Computed values

1. initially pristine wurtzite-phase ZnO (101̄0) after 1 O → 2 Br exchange at 0.7 O per nm², removal of one surface atom as ZnBr2(g), A = 1.34 nm² per surface cell: RPBE//r²SCAN+rVV10 (remark: not checked against measurements; an upper bound) lowest-energy removal cost among the sites examined, any ligands taken off the surface 1.64 eV
2. monoclinic HfO₂ (P21/c) alloyed with Si at 6.25% of the metal sites, Hf₃₀Si₂O₆₄ SQS supercell, one configuration, matched to the polar phase's (001) plane at +2% biaxial strain, own lowest-energy orientation: HSE06 on r²SCAN+rVV10 geometries (remark: not checked against measurements) calculated energy band gap (counting any defect levels) 5.9 eV
3. H₂O on C-type (bixbyite) In₂O₃(111) after fluorination to 10.1 F per square nanometre, non-dissociative adsorption, θ = 0.56 nm⁻²: ωB97M-V//r²SCAN+rVV10 (remark: not checked against measurements; one of several forms of this termination; a bond of the surface opens) adsorption energy, negative when adsorption is favourable -1.41 eV
4. reaction Rh(C2H4)2(Cp)* → Rh(cyclo[CCHCHCHCH])(C2H4)2* + H* on Rh(111) precovered with 10.2 O per nm², lateral cell area: 1.57 nm²: r²SCAN+rVV10//rev-vdW-DF2 (remark: the same calculation in rev-vdW-DF2 missed its lab check on clean surfaces' barriers; any barrier to entering the layer is left out; the slab's lower magnetic state isn't used) saddle-point energy with respect to the gaseous reactant -0.97 eV
5. m-O₂Zr, V_{O}–Cl_{O} center, charge -2, spin 1/2, on the O site with 4 Zr at a mean 2.21 Å and the O site with 3 Zr at a mean 2.09 Å, about C1 symmetry, nucleus: Zr with 5 O at 2.13 to 2.45 Å and 1 Cl at 2.41 Å, 3.19 Å from the atom with the most spin: r²SCAN on HSE06 geometries (remark: hardly checked against measurements for such a metal; much of the isotropic part may be the PAW potential's error; the isotropic part is numerically unsure by about 3 MHz; the orbital term is left out, and may be large; the isotropic part lacks core polarization; in a test radical the isotropic part was over 25% off the all-electron value) ⁹¹Zr Fermi contact term A_iso -7.01 MHz
6. one Ti adatom on freestanding perfect 1H-MoS₂ monolayer with the in-plane lattice expanded by 4% biaxially, TS for passing through the sheet: r²SCAN+rVV10 sheet deformation energy 5.18 eV
7. N₂OSi₂ in Cmc2₁, Hᵢ–O_{N} center, charge +1, spin 1/2, about C1 symmetry, nucleus: O with 2 Si at 1.62 to 1.63 Å, 2.81 Å from the atom with the most spin: r²SCAN on HSE06 geometries (remark: this charge is never the stable one) eQV_zz/h at the ¹⁷O nucleus -5.13 MHz, local spin population from Voronoi analysis 0.005 electrons
8. L12 Zr3Al(111) with a flat, clean surface, smallest surface unit cell: r2SCAN (remark: not checked against measurements; a lower electronic state was found but not used) R_inter (fraction of electrons reflected into another band) 0.00